Calculated properties

the fcc Cu(111) / 3 N atoms per nm² / fcc Cu(111) junction, listed from the bottom up, close-packed rows parallel, the two leads aligned; DFT-r2SCAN (remark: an idealized interface); average QTAIM (Bader) charge of the interlayer N atoms: -1.25 e; closest N-Cu approach: 1.92 Å
Si-terminated fluorite CoSi₂(111)/N/Si-terminated fluorite CoSi₂(111) junction with 3.3 N atoms/nm², stacking from bottom to top, close-packed rows parallel, leads aligned; DFT-r2SCAN (remark: an idealized interface; a lower structure may exist); average QTAIM (Bader) charge of the interlayer N atoms: -2.31 e; closest N-Si approach: 1.70 Å; closest N-Co approach: 2.05 Å
Mo-Mo contact between bcc (110) faces with interfacial N at 3.6 at/nm², written bottom/top, parallel close-packed rows; DFT-r2SCAN (remark: an idealized interface); average QTAIM (Bader) charge of the interlayer N atoms: -1.54 e; closest N-Mo approach: 1.99 Å
melt-quenched Ta₃SiN₂ film of about 10 Å thickness between two fcc Cu(111) crystals, lowest-energy pick from 3 small samples, bottom up, close-packed rows parallel, leads twinned with respect to each other; DFT-r2SCAN (remark: a learned potential made the glass); average QTAIM (Bader) charge of the interlayer N atoms: -1.71 e; average QTAIM (Bader) charge of the interlayer Ta atoms: 1.42 e; average QTAIM (Bader) charge of the interlayer Si atoms: -0.49 e
bcc Mo(110)/melt-quenched Ta₃SiN₂/bcc Mo(110) junction with a Ta₃SiN₂ thickness of about 10 Å, lowest-energy structure of 3 small-cell samples, stack written from bottom to top, close-packed directions parallel; DFT-r2SCAN (remark: a learned potential made the glass); average QTAIM (Bader) charge of the interlayer N atoms: -1.70 e; average QTAIM (Bader) charge of the interlayer Ta atoms: 1.33 e; average QTAIM (Bader) charge of the interlayer Si atoms: -0.81 e
MnP-type NiSi(010) / about 10 Å of melt-quenched TiN / MnP-type NiSi(010) junction, lowest-energy structure of 3 small-cell samples, stack written from bottom to top, close-packed directions parallel; DFT-r2SCAN (remark: a learned potential made the glass); average QTAIM (Bader) charge of the interlayer N atoms: -1.74 e; average QTAIM (Bader) charge of the interlayer Ti atoms: 1.75 e